DFT results

Within r²SCAN, Cu1 F8 Zn2 (space group C2/m) is found to have a per-axis rms displacement of Cu atoms from equilibrium at 298 K of 0.086 Å, a per-axis rms displacement of Zn atoms from equilibrium at 298 K of 0.102 Å and a per-axis rms displacement of F atoms from equilibrium at 298 K of 0.117 Å.
Within r2SCAN+rVV10, As1 Ge1 Te3 (space group P$\bar{3}$1m) is found to have a per-axis rms displacement of Ge atoms from equilibrium at 298 K of 0.133 Å, a per-axis rms displacement of As atoms from equilibrium at 298 K of 0.164 Å and a per-axis rms displacement of Te atoms from equilibrium at 298 K of 0.138 Å.